Simulation summary

Al5In3P8 (space group R3m), neutral Al interstitial, 48-atom cell, from the pure elements / DFT-PBEsol / ΔE_f: 2.8 eV
(110) MnCs2Br6 surface (space group Fm-3m), 11.2 Å film / DFT-PBEsol / EA: 5.5 eV
CuNi3Pt12 (space group P4/mmm), Pt-site Ag (site 3 of 5), 8.33% Ag / DFT-r2SCAN / DOS within ~0.4 eV of E_F: 1.007 states/eV per atom / DOS spin polarization near E_F: -32.57 % / largest atomic spin magnetic moment: 0.995 Bohr magnetons
ScIr2Ga7 (space group Fmmm), Al substituting for Ga (4-fold site), 1 in 21 / DFT-PBEsol / substitutional energy: -0.2 eV
(010) Ga2IrLa5 surface (space group Pbam), 12.1 Å film / DFT-PBEsol / γ_surf: 0.9 J/m2
Ga3S4 (space group I4_1/amd), neutral missing Ga atom (4-fold site), 28-atom cell, S-rich / DFT-r2SCAN (remark: doubtful: it includes the strain energy of another functional's geometry) / ΔE_f: -2.7 eV
(001) ZnTlCl3 surface (space group C2/m), 9.7 Å film / DFT-PBEsol / IP: 7.0 eV
RbNaHg2Br6 (space group R-3), (11-20) surface, 3.6 Å film / HSE12s+SOC (remark: doubtful: the cells may differ in a second way, such as a distortion that only some of them made, so their differences needn't come from the stated change) / calculated E_gap: 4.1 eV
Zr4HfC5 (space group C2/m), neutral missing C atom (site 3 of 3), 30-atom cell / DFT-r2SCAN / DOS within ~0.4 eV of E_F: 0.138 states/eV per atom
Ca2TiRh4As3 (space group P-4m2) / optB88-vdW / DOS within ~0.4 eV of E_F: 0.616 states/eV per atom
B2 AlPt (space group Pm-3m) / DFT-r2SCAN / K_0: 207 GPa
Al3PO7 (space group R3m), neutral missing Al atom, 33-atom cell / vdW-DF-C09 / net spin magnetic moment per cell: 3 Bohr magnetons / largest atomic spin magnetic moment: 0.653 Bohr magnetons
Y2ZrSb3 (space group I4/mmm), (110) surface, 12.0 Å film / r2SCAN+SOC / workfunction: 3.7 eV
VSnS4 (space group P2/c), sheet, 2 layers / r2SCAN+D3(BJ) / EA: 6.1 eV
CdHg2Zn2Se5 (space group Imm2), (100) surface, 6.2 Å film / PET-OMAD-S (machine-learned potential) / γ_surf: 0.3 J/m2
ZrAgYS4 (space group Imma), S-site Cl (next to 1 Ag, 2 Y and 1 Zr), 1 in 16 / PET-OMat-S (machine-learned potential) / substitutional energy: -0.7 eV